Simulation summary

Q: What does r²SCAN give for a Va_Ag^0 center in orthorhombic AgBiSBr2 (Cmcm) (30-site supercell) (remark: doubtful: the moment doesn't fit the electron count, so bands are partly filled on this k-mesh)?
A: The total spin magnetic moment of the cell is 0.523 μB and the highest spin magnetic moment among all atomic sites is 0.054 μB.

Q: What does r2SCAN+D3(BJ) give for a Zr_Ga center in rhombohedral GaS (R-3m) (1 of 14 replaced)?
A: The total spin magnetic moment of the cell is 1 μB and the highest spin magnetic moment among all atomic sites is 0.454 μB.

Q: What does GGA-PBEsol give for a Si_P center in orthorhombic RbKAuP (Ama2) (1 of 8 replaced)?
A: The total spin magnetic moment of the cell is 1 μB and the highest spin magnetic moment among all atomic sites is 0.180 μB.

Task: estimate the r2SCAN+D3(BJ) result for a Ge_As center in trigonal BaMgAsH (P3m1) (1 of 9 replaced).
Answer: total spin magnetic moment of the cell 1 μB and highest spin magnetic moment among all atomic sites 0.348 μB